First-principles data

Crystal	Case	Method	Remark	Result
hydroxylated α-cristobalite SiO2(101) with 4.9 single silanols per nm²	etch step (*O)2(*S)SiF + H2O(g) → (*O)(*S)SiF(OH) + *OH (H2O breaking the Si-O back bond; S in place of one of the site's O neighbours), surface unit cell of 1.63 nm²	ωB97M-V//r2SCAN+rVV10 with a CCSD(T) cluster correction	r2SCAN+rVV10 missed its lab check on barriers	barrier height measured from the adsorbed state 2.03 eV; E_TS − E_separated reactants 1.42 eV; reverse activation energy 1.00 eV
H-terminated Si(100)-(2×1), one H per dimer atom	etch step (*Si)2(*SiH)SiH + HF(g) + H2O(g) → (*Si)2(*SiH)SiF + H2(g) + H2O(g) (HF replacing H, with H2O as the proton's relay), surface unit cell of 1.18 nm²	RPBE//r2SCAN+rVV10	r2SCAN+rVV10 missed its lab check on barriers	barrier height measured from the adsorbed state 1.04 eV; E_TS − E_separated reactants 1.10 eV; reverse barrier from the adsorbed products 1.88 eV; overall barrier including desorption (largest rise from any state to a later one) 1.10 eV
(100)-(2×1) Si0.5Ge0.5 with one H on each dimer atom	etch step (*Si)2(*SiH)GeF + HF(g) → (*Si)(*SiH)GeF2 + *SiH (HF breaking the Ge-Si back bond), Ge site with initial d(Ge–F) = 1.76 Å and d(Ge–Si) = 2.40, 2.41, 2.45 Å, 1.22 nm² supercell	RPBE//r2SCAN+rVV10	r2SCAN+rVV10 missed its lab check on barriers; one random arrangement of the alloy	barrier height measured from the adsorbed state 1.78 eV; E_TS − E_separated reactants 1.59 eV; reverse activation energy 1.30 eV